{"compound": "Q³ α-cristobalite SiO₂(101) surface (4.9 SiOH nm⁻²)", "system": "band of the C-C stretch of CH3 bonded to C (the 3rd highest in wavenumber of 3 such; 2 modes per cell) at the reacting site after the step O-H* + Mo(NtBu)2(NMe2)2 → O-Mo(NtBu)2(NMe2)* + HNMe2, simulation cell of 1.6 nm²", "method": "r2SCAN+rVV10", "remark": "such values missed their lab check in r2SCAN+rVV10; the product may have lower forms", "intensity-weighted mean harmonic frequency [cm-1]": 813, "ω_harm (D in place of H) [cm-1]": 704}